Simulation summary

formula  space group  system  theory  remark  EA [eV]  measured
Tl2SnCl6  Fm-3m, cubic  (111) slab, 11.9 Å film  HSE06@PBE  -  4.45  -
rutile HfO2  -  (001) slab, 9.6 Å film  vdW-DF-C09  -  1.88  HfO2 (phase not stated): electron affinity = 2.5 eV
ZnGeCl6  -  neutral Ge_Zn in a sheet, 32-atom cell  WC  -  5.13  -
B3Sb2As  Imm2, orthorhombic  (100) slab, 7.2 Å film  SCAN  -  4.60  -
SnGeS2Se2  C2/m, monoclinic  two-dimensional (2D) nanosheet, 1 layer  HSE06@PBE  -  5.39  -
GaAlInP3  P3m1, trigonal  (11-20) slab, 9.9 Å film  DFT-HSE06  -  4.16  -
Ga3AlP2As2  Cm, monoclinic  (010) slab, 4.0 Å film  DFT-PBE  -  3.67  -
In2PSb  P3m1  (11-20) surface, 6.7 Å film  DFT-HSE06  -  4.10  -
In4Te2SeS  Pm, monoclinic  two-dimensional (2D) nanosheet, 1 layer  PBE+D3(BJ)  doubtful  4.17  -
Al3PAs2  I-4m2  (100) surface, 10.0 Å film  r2SCAN+D3(BJ)  -  4.49  -
wurtzite AlN  P6_3mc, hexagonal  (10-10) slab, 13.6 Å film  PBE+rVV10L  -  3.10  AlN (wurtzite, P63mc): electron affinity = 1.9 eV (298 K)
ScIn2AlN4  -  film, in (010) orientation,, about 8 Å thick (on the ordered crystal's own axes), with Sb for the outermost N  HSEsol  -  4.26  -